{"formula": "dipolar dissociation (DD) channel e⁻ + CF3CH2I → H⁻ + [CF3CHI]⁺ + e⁻ (gas phase)", "case": "parent molecule: 1,1,1-trifluoro-2-iodoethane", "xc": "ωB97M-V//ωB97X-D3(BJ)", "remark": "not checked against measurements", "thermochemical threshold at 0 K [eV]": 12.39}
{"formula": "aqueous-phase scission of the gallium–arsenic bond in GaCl2(H2O)-AsH2 (a molecular model for GaAs) by H3PO4", "case": "explicit solvation by 3 further H2O, 1 mol dm⁻³ etchant, mechanism in which the metal first coordinates the new ligand", "xc": "ωB97M-V/SMD//B3LYP-D4", "remark": "this method missed its lab check; the change with temperature is unreliable; the metal has fewer neighbors than in many solids, so may react far more easily than its film; the metal may hold too few waters; ωB97M-V's barriers on metals are below measured ones", "ΔG‡(80 °C, largest rise from reactants or any earlier minimum) [kJ/mol]": 59.2, "decadic logarithm of the Eyring–Polanyi rate per bond in s⁻¹ at 80 °C with etchant at 1 mol dm⁻³": 4.1, "ΔG‡(160 °C, largest rise from reactants or any earlier minimum) [kJ/mol]": 73.8, "decadic logarithm of the Eyring–Polanyi rate per bond in s⁻¹ at 160 °C with etchant at 1 mol dm⁻³": 4.1}
{"formula": "tetragonal SnO2 (P42/mnm) with 6.25% of the Sn atoms replaced by Mo (1.7×10²¹ cm⁻³)", "case": "neutral dopants in a periodic supercell, undoped r2SCAN lattice parameters, without SOC", "xc": "LAK on r2SCAN geometries", "remark": "not checked against measurements", "conduction band velocity normalized to the undoped band's at the level one electron per dopant would reach (corrected for the dopant array's band folding)": 0.91, "Bloch spectral weight of the unfolded CB where E_F would lie if each dopant donated one electron [%]": 83, "projection of the conduction band onto Mo atoms at the Fermi energy for one electron per dopant atom [%]": 5.8, "percentage contribution of the replaced atom to the undoped conduction band, at the level it would fill to if each dopant gave one electron [%]": 3.4}
{"formula": "freestanding HfO2 membrane with (101) faces and 8 cation layers, derived from the polar oIII polymorph (Pca2_1)", "case": "c as the polar axis, uptake of 3 NH3 per surface in a 36 Å² cell", "xc": "r2SCAN on r2SCAN+rVV10 geometries", "remark": "not checked against measurements; includes the effect of the field from its faces' net charge; it may have no barrier to the lower form; only metastable", "surface excess energy per unit area relative to the parent crystal and gaseous NH3 at 0 K, averaged over both sides [J/m^2]": 0.695, "excess energy over the bulk monoclinic (P21/c) polymorph and free NH3 molecules at 0 K [meV per cation]": 259.0, "reaction energy per NH3 taken up by the bare film (negative if exothermic) [eV]": -1.063}
{"formula": "a-Ga2O3", "case": "O atom (neighbours Ga at 1.78 Å (which has 3 O), Ga at 1.92 Å (5 O), Ga at 1.94 Å (5 O); 3.02 Å from the defect) at an O vacancy holding one H (charge 0; as H on metal; the missing O was bonded to 3 Ga; nearest metals Ga at 1.1 Å, Ga at 1.8 Å, Ga at 3.0 Å, Ga at 3.5 Å and Ga at 3.7 Å)", "xc": "DFT (r2SCAN)", "remark": "a learned potential made the glass; this form is never the stable one in HSE06", "site-projected s spin magnetisation (PAW sphere) [electrons]": 0.005, "p-electron spin moment of the atom within its PAW sphere [electrons]": 0.070}
{"formula": "diamond cubic Si", "sg": "Fd-3m", "case": "Y on Si's site", "xc": "hybrid DFT (HSE06)", "remark": "not converged with the cell's size; a charge may not be stable; not checked against measurements", "charge-state transition level (+/0) referenced to the VBM [eV]": 0.37, "charge-state transition level (+/0) under the CBM [eV]": 0.77, "charge-state transition level (0/-) referenced to the VBM [eV]": 0.55, "charge-state transition level (0/-) under the CBM [eV]": 0.59}
{"formula": "gaseous AsFCl⁻", "case": "singlet, anion of: chlorofluoroarsenic", "xc": "ωB97X-D3(BJ)", "harmonic frequency ω_1 (of 3 modes, lowest first) [cm^-1]": 183, "harmonic frequency ω_2 (of 3 modes, lowest first) [cm^-1]": 336, "harmonic frequency ω_3 (of 3 modes, lowest first) [cm^-1]": 568}
{"formula": "bare GaAs(110)", "case": "band of the Hf-Cl stretch of Cl bonded to Hf (the lower in wavenumber of 2 such; 2 modes per cell) at the reacting site after the step HfCl4 → HfCl3* + Cl*, 1.4 nm² cell", "xc": "r2SCAN+rVV10", "remark": "the product may have lower forms", "mean harmonic wavenumber weighted by IR intensity [cm^-1]": 365}
{"formula": "a Ga dangling bond (backed by three N) near the interface of HfO2 on GaN(0001)", "case": "0.7 Å into the GaN from interface 1, the Ga face, (0001), of GaN against HfO2, total charge 0, reaction: Ga• + H2 → Ga-H + H", "xc": "DFT (r2SCAN)", "remark": "one path at one site in one model; the end was held apart, and is no minimum; the released atom ends up bonded, not free; not checked against measurements", "energy of the final state relative to the initial state [eV]": 0.82}
{"formula": "anosovite-type tritantalum pentanitride", "case": "Co at an interstitial site (Co(i))", "xc": "DFT (r2SCAN)", "remark": "a lower state may be missing", "unpaired-spin count for q = +4": 1, "unpaired-spin count for q = +3": 0.0, "unpaired-spin count for q = +1": 2, "unpaired-spin count for q = 0": 1, "local magnetic moment on the Co atom in charge state +4, within its PAW sphere [μ_B]": 0.40, "local magnetic moment on the Co atom in charge state +1, within its PAW sphere [μ_B]": 1.81}
{"formula": "gaseous NiCpH⁻", "case": "anion of: (cyclopentadienyl)hydridonickel", "xc": "ωB97M-V//ωB97X-D3(BJ)", "ground-state spin multiplicity (2S + 1)": 2}
{"formula": "CH2CH(O)CH2NC* -> CH2CHCH2NC* + O* on δ-Ni2Si(100) with Ni termination, in the b < a < c setting", "xc": "harmonic transition-state theory on r2SCAN+rVV10//rev-vdW-DF2", "remark": "the same calculation in rev-vdW-DF2 missed its lab check on barriers", "log10 of the forward rate constant in s⁻¹ at 200 °C": 7.9, "log10 of the forward rate constant in s⁻¹ at 300 °C": 8.9, "log10 of the forward rate constant in s⁻¹ at 400 °C": 9.5, "log₁₀(k_−1/s⁻¹), reverse step, per site with θ = 1 for each reacting adsorbate, T = 300 °C": 1.0}
{"formula": "gaseous diethoxy(methyl)silane (SiHMe(OEt)2)", "case": "O atom (bonded to C and Si; one of 2 alike), free molecule", "xc": "HSE06 ΔSCF on r2SCAN+rVV10 geometries", "binding energy E_b of the oxygen 1s level with respect to the vacuum level on a scale anchored to one measured peak [eV]": 537.59, "O 1s chemical shift referenced to the oxygen atom bonded to 2 H in the free H2O molecule [eV]": -2.31}
{"formula": "dissociation step Al(CH3CH(CH2)CH3)3Br(ad) → Al(CH3CH(CH2)CH3)3(ad) + Br(ad) on the Al-terminated γ-TiAl(110) slab", "xc": "harmonic transition-state theory on r2SCAN+rVV10//rev-vdW-DF2", "remark": "the same calculation in rev-vdW-DF2 missed its lab check on barriers; only an estimate, as no saddle converged; the slab's lower magnetic state isn't used", "log10 of the forward rate constant in s⁻¹ at 200 °C": 8.4, "log10 of the forward rate constant in s⁻¹ at 300 °C": 9.3, "log10 of the forward rate constant in s⁻¹ at 400 °C": 9.9, "log₁₀(k_−1/s⁻¹), reverse step, per site with θ = 1 for each reacting adsorbate, T = 300 °C": 10.1}
{"formula": "Cu (copper)", "sg": "Fm-3m", "case": "atomic chlorine adsorbed on the (100) surface, Cl adsorbed at the step and coordinated to 2 Cu in the edge row, on unreconstructed stepped (9 -1 1) with 11.4 Å terraces and steps parallel to [011], one Cl every 7.6 Å along the step", "xc": "DFT-PBEsol", "remark": "converged only to about 0.04 eV", "WF shift vs. the pristine surface [eV]": 0.44}
{"formula": "precursor complex for gas-phase conversion of MoOCl4 and SiH(OSiH3)3 into MoH(O)Cl3 and SiCl(OSiH3)3", "case": "singlet; second reactant: a molecular model of a hydride; surface modeled: silica", "xc": "ωB97X-D3(BJ)", "S − ΣS(free reactants) at 298 K, 1 bar [J/(mol K)]": -191.0, "molybdenum–oxygen interatomic distance for the additional bond joining the reactants [Å]": 2.49, "Mo–O Mayer BO (additional inter-reactant bond)": 0.17, "net Hirshfeld charge on the first reactant moiety [e]": 0.07}
{"formula": "the gas-phase dissociative ionization e⁻ + OsF3 → OsF2⁺ + F + 2 e⁻", "xc": "r2SCAN-D4//ωB97X-D3(BJ)", "remark": "not checked against measurements", "thermochemical threshold at 0 K [eV]": 13.90}
{"formula": "the reaction Al(MeCp)(CH3)2* → Al(CH3)2* + (MeCp)* on Al/Sc-terminated Al3Sc(111)", "xc": "harmonic transition-state theory on optB88-vdW//rev-vdW-DF2", "remark": "the same calculation in rev-vdW-DF2 missed its lab check on barriers", "log10 of the forward rate constant in s⁻¹ at 200 °C": 11.9, "log10 of the forward rate constant in s⁻¹ at 300 °C": 12.1, "log10 of the forward rate constant in s⁻¹ at 400 °C": 12.2, "log₁₀(k_−1/s⁻¹), reverse step, per site with θ = 1 for each reacting adsorbate, T = 300 °C": 4.6, "reactive sticking coefficient at 300 °C (log10)": 0.0}
{"formula": "pristine NiAl (110) facet", "case": "surface Al atom (bonded to 6 Ni and 3 Al, and to N of the adsorbate; 0.2 Å above the adsorbate-free surface's top heavy atom) beside intact adsorbed SiH3(NEt2), coverage 1.08 × 10¹⁴ cm⁻²", "xc": "r2SCAN+rVV10", "shortest Al–Ni bond [Å]": 2.41, "maximum bond distance r_max(Al–Ni) [Å]": 2.65, "lower end of the Al–Al bond-length range [Å]": 2.90, "longest Al–Al bond length [Å]": 2.96, "r(Al_surf–N_ads) [Å]": 2.16}
{"formula": "F/CoAl(110) adlayer system with atomic F on the mixed Al/Co termination", "case": "slab cell with a surface area of 0.91 nm²", "xc": "rev-vdW-DF2", "remark": "not checked against measurements; the surface itself rearranges; at best metastable in rev-vdW-DF2", "mean formation energy per adsorbate at 15.4 per nm², against F2(g) [eV]": -3.56}
{"formula": "non-crystalline In–Ga–Zn oxide with [In]:[Ga]:[Zn] = 1:3:2", "case": "O atom (neighbours Ga at 1.85 Å (which has 4 O), Ga at 1.94 Å (4 O), Ga at 1.98 Å (4 O); 2.43 Å from the defect) at an O vacancy (charge +2; the missing O was bonded to 2 In and 1 Ga; nearest metals Ga at 2.0 Å, Ga at 2.4 Å, In at 2.4 Å, In at 3.0 Å and Ga at 3.0 Å)", "xc": "r2SCAN with a full core hole", "remark": "such values missed their lab check; a learned potential made the glass; includes a lasting rearrangement of the glass", "oxygen K-edge absorption threshold shift ΔE relative to the same atom in the absence of the defect [eV]": 0.09, "shift in the center of gravity of the O K-edge absorption relative to the same atom without the defect [eV]": -0.49}
{"formula": "gaseous SnMe(OH)", "case": "name: hydroxo(methyl)tin", "xc": "ωB97X-D3(BJ)", "tin–carbon distance [Å]": 2.162, "tin–oxygen distance [Å]": 1.987, "angle C-Sn-O [deg]": 91}
{"formula": "pair of neutral F and Rh atoms in vacuum", "case": "pair energy minus the sum of the isolated-atom energies, lowest state found", "xc": "scalar-relativistic CCSD(T)", "remark": "not checked against measurements", "E_int at R = 0.7 Å [eV]": 239.0, "E_int at R = 0.8 Å [eV]": 139.2, "E_int at R = 0.9 Å [eV]": 83.42, "E_int at R = 1 Å [eV]": 49.87, "E_int at R = 1.1 Å [eV]": 28.83, "E_int at R = 1.2 Å [eV]": 15.58}
{"formula": "β-PtO2", "sg": "Pnnm", "xc": "r2SCAN+rVV10//rev-vdW-DF2", "remark": "not checked against measurements", "Δ_fH at T = 298 K, harmonic, referenced to Pt(s) + O2(g) at p(O2) = 1 bar [eV per atom]": -0.656}